Relaxed structures from a DFT study of the aqueous cleavage of the Ti-N bond of Ti(OH)3-NHTi(OH)3 (a cluster model of the oxidised surface of a nitride of Ti) by OH⁻; 3 further explicit waters, hydrolysis

They can include metastable forms and fragments. Learned potentials proposed many of the starting structures.

The products' complex (14 H, 1 N, 10 O and 2 Ti atoms, charge -1, singlet), relaxed in B3LYP-D4 in a continuum of water:
27
pbc="F F F"
O 0.632 -0.814 -1.194
Ti -0.917 0.096 -1.606
O -1.387 1.414 -0.469
O -1.73 0.056 -3.294
N 0.527 1.527 -2.61
Ti 0.125 -0.578 2.409
O 0.595 -2.03 1.184
O 1.879 0.208 2.383
O -0.037 -1.08 3.996
O -2.094 -1.223 -0.856
O -1.88 -1.256 1.756
O 2.807 0.627 -0.152
O -0.739 1.155 2.053
H 0.613 -1.354 -0.348
H -1.133 1.351 0.513
H 1.074 1.085 -3.354
H 1.2 1.885 -1.928
H 1.474 -2.41 1.329
H 2.446 0.119 3.161
H 0.063 2.339 -3.026
H -2.061 -2.122 -1.217
H -2.59 -0.684 2.086
H -1.991 -1.27 0.753
H 2.091 0.147 -0.624
H 2.555 0.514 0.797
H -1.296 0.381 -4.096
H -0.225 1.919 2.351

The reactants' complex (14 H, 1 N, 10 O and 2 Ti atoms, charge -1, singlet), relaxed in B3LYP-D4 in a continuum of water:
27
pbc="F F F"
O 1.418 -1.089 0.904
Ti 1.603 0.559 0.666
O 0.756 1.425 2.193
O 2.33 0.553 -1.379
N -0.07 1.292 -0.457
Ti -1.219 -0.138 -1.551
O -1.859 1.192 2.449
O -1.36 -2.047 -1.74
O 0.291 -0.016 -2.801
O -2.501 0.626 -2.286
O -2.087 -0.487 0.395
O 3.369 1.073 1.127
O -0.675 -2.812 0.827
H -0.869 -2.783 -0.139
H 1.183 1.248 3.045
H -2.248 2.07 2.323
H 0.256 1.994 -1.128
H -0.864 1.329 2.404
H -2.212 -2.409 -2.026
H 0.309 -0.649 -3.532
H -0.685 1.801 0.183
H -2.053 0.185 1.133
H -1.711 -1.321 0.767
H 3.119 0.012 -1.53
H 4.032 0.386 1.285
H 0.137 -2.248 0.908
H 1.613 0.257 -2.042
